MnFeB3 (Cmcm)
functional: HSE06
total magnetic moment per atom: 1.06 μB per atom

Cu₂Ge₃O₈ (100) (No. 12), 9.6 Å film
functional: HLE16
remark: not the ground state
total magnetic moment per atom: 0.15 μB per atom

CoPt5, (110) film, about 8 Å thick ({100} on the underlying cubic axes)
functional: HSE06
total magnetic moment per atom: 0.59 μB per atom

Fe₂NiSe₄ (No. 12)
functional: PBEsol
total magnetic moment per atom: 0.18 μB per atom

Co₂CuPt₂ (110) (No. 44), 8.5 Å film
functional: SOGGA
total magnetic moment per atom: 0.85 μB per atom

Fe₄Si₂Tm (No. 136)
functional: HSE06
total magnetic moment per atom: 1.72 μB per atom

Rh2Co4Pt (R3m)
functional: vdW-DF2
total magnetic moment per atom: 1.07 μB per atom

S₈VZr₃ (No. 166), nanosheet, 1 layer
functional: r2SCAN+rVV10
total magnetic moment per atom: 0.08 μB per atom

Co₃IrNi (112̄0) (No. 160), 3.8 Å film
functional: LDA
total magnetic moment per atom: 1.19 μB per atom

Bi₂NTi₆, (0001)-oriented film, about 14 Å thick (on the ordered crystal's own axes), with As for the outermost Bi
functional: BEEF-vdW
total magnetic moment per atom: 0.27 μB per atom

CoFe₂ (110) (No. 139), 9.9 Å film
functional: r2SCAN+rVV10
total magnetic moment per atom: 2.50 μB per atom

Fe₄Mn₂Ni (112̄0) (No. 166), 4.8 Å film
functional: PBEsol
remark: doubtful
total magnetic moment per atom: 0.48 μB per atom